First-principles data

amorphous phase of In-Ga-Zn-O with 3:1:2 cation stoichiometry, O atom (bonded to 2 In and 1 Ga; 3.39 Å from the defect) at an O vacancy with one H 2.0 Å away (charge -1; as H on metal; the missing O was bonded to 3 In; the metals nearest to the vacant site are In at 1.7 Å, In at 1.7 Å, In at 2.2 Å, Ga at 3.6 Å and Ga at 3.6 Å) by r²SCAN (remark: not checked against measurements; a learned potential made the glass; metals trap two of the electrons, and in HSE06 such forms are almost never as stable as charge +1; without the cell's charged background, about 0.2 eV higher per unit of positive charge; with the core hole its sign may differ) -> initial-state O 1s binding-energy shift (relative to its element's mean in the defect-free film) -0.50 eV, initial-state O 1s binding-energy shift (relative to the same atom without the defect) -0.06 eV